Calculated properties

According to DFT-HSE06, a near-interface O vacancy with added NH, for a-SiO2 on a-InGaZnO4 (depth in a-InGaZnO4 = 0.8 Å, relative to interface 1) (remark: one site in one model; a lower structure may be missing; not checked against measurements) has an energy released on capture of a gas-phase NH radical (E_F = E_VBM + E_g in amorphous InGaZnO4) of 5.02 eV.
At the DFT-HSE06 level, a near-interface O vacancy with added NH, for a-Al2O3 on a-InGa3Zn2O8 (depth in a-Al2O3 = 0.7 Å, relative to interface 1) (remark: one site in one model; a lower structure may be missing; includes a wider rearrangement of the stack; not checked against measurements) shows a binding energy (positive if bound) relative to a free NH radical, charge +2 before and after of 1.96 eV, an energy gain upon attaching a gas-phase NH radical (E_F − E_VBM = 0 in amorphous InGa3Zn2O8) of 1.96 eV, a NH binding energy referenced to the isolated radical (Fermi level at the center of the amorphous InGa3Zn2O8 bandgap, positive if favorable) of 2.00 eV and an energy released on capture of a gas-phase NH radical (E_F = E_VBM + E_g in amorphous InGa3Zn2O8) of 4.86 eV.
At the HISS level, a near-interface O vacancy with added NH, for a-HfO2 on a-In2O3 (depth in a-HfO2 = 5.4 Å, relative to interface 1) (remark: one site in one model; a nearby site is lower; a lower state of another sort isn't counted; a lower structure may be missing; the passivant doesn't stay bonded at the defect; includes a wider rearrangement of the stack; not checked against measurements) shows a binding energy (positive if bound) relative to a free NH radical, charge +2 before and after of 2.97 eV, an energy gain upon attaching a gas-phase NH radical (E_F − E_VBM = 0 in amorphous In2O3) of 6.70 eV and a NH binding energy referenced to the isolated radical (Fermi level at the center of the amorphous In2O3 bandgap, positive if favorable) of 3.74 eV.
According to DFT-HSE06, a near-interface O vacancy with added NH, for a-Al2O3 on a-In3GaZn2O8 (depth in a-In3GaZn2O8 = 0.4 Å, relative to interface 1) (remark: one site in one model; a lower structure may be missing; not checked against measurements) has a binding energy (positive if bound) relative to a free NH radical, charge +2 before and after of 1.62 eV and an energy released on capture of a gas-phase NH radical (E_F = E_VBM + E_g in amorphous In3GaZn2O8) of 3.23 eV.
At the HISS level, a near-interface O vacancy with added NH, for a-Al2O3 on a-InGaZnO4 (depth in a-Al2O3 = 0.6 Å, relative to interface 1) (remark: one site in one model; the passivant doesn't stay bonded at the defect; not checked against measurements) shows a binding energy (positive if bound) relative to a free NH radical, charge 0 before and after of 7.37 eV.